Simulation summary

r2SCAN with hybrid band edges gives a Hf0.9B0.1O1.42N0.35/Si stack (remark: a learned potential made the glass; this method failed its lab check) a conduction band offset ΔE_c (positive if lower in Si) of 1.328 eV and a valence band offset ΔE_v (positive if lower in Hf0.9B0.1O1.42N0.35) of 2.351 eV.

r2SCAN+rVV10 with HSE06 band edges predicts that Sb2Se3(101) covered by Ti2AlN(0001) (remark: this method failed a lab check: a barrier's change between two metals on one substrate) has an n-type SBH of 0.74 eV and a p-type SBH of 0.60 eV.

r2SCAN+rVV10 gives Pt(111) on a SrGeTeO6(0001) substrate a minimum interfacial distance of 3.16 Å and an interfacial dipole energy of 1.35 eV.

r2SCAN+rVV10 with HSE06 band edges gives the AlAs(110)/Th2N2Te(101) heterointerface a valence band offset ΔE_v (positive if lower in Th2N2Te) of -0.38 eV and a conduction band offset ΔE_c (positive if lower in Th2N2Te) of -0.44 eV.

HSE06+SOC gives the InAlAs (In content 31.25%)/CdSSe (Se content 50%) heterojunction, pseudomorphic on InP(110) a valence band offset ΔE_v (positive if lower in CdS0.5Se0.5) of 0.814 eV, a calculated band gap E_g of In0.3125Al0.6875As of 1.633 eV and a calculated band gap E_g of CdS0.5Se0.5 of 1.670 eV.

r2SCAN+rVV10 gives Y5Si3(0001) on a KNdS2(0001) substrate (remark: this method failed a lab check: work of separation) a W_sep of 1.15 J m-2.

r2SCAN+rVV10 gives MnPt(110) on a Cr5B3(001) substrate a W_sep of 5.60 J m-2, a minimum interfacial distance of 2.47 Å and a ΔΦ (MnPt relative to Cr5B3) of 0.24 eV.

r2SCAN+rVV10 predicts that IrSb3(110) on a CdZnTe2(100) [zincblende (110)] substrate has a minimum interfacial distance of 2.50 Å.

r2SCAN with HSE06 band edges gives a Hf/CdZnTe2(110) Schottky junction (remark: this method failed a lab check: a barrier's change between two contacts on one III–V crystal; this method failed a lab check: a barrier's change between two nitrides or other such compounds on Si or Ge) an n-type SBH of 0.39 eV and a p-type SBH of 1.09 eV.

dielectric-dependent PBE0 gives a Ta0.7Si0.3O2.35/4H-SiC stack (remark: a learned potential made the glass) a calculated E_g of the dielectric of 6.187 eV.

r2SCAN+rVV10 gives Fd-3m TiW(111) [bcc (111)] on Fm-3m CaF2(111) a minimum interfacial distance of 2.06 Å and an interfacial dipole energy of 0.67 eV.

r2SCAN+rVV10 gives MoSi2(001) on a B2O3(01-11) substrate (remark: this method failed a lab check: work of separation) a W_sep of 0.70 J m-2.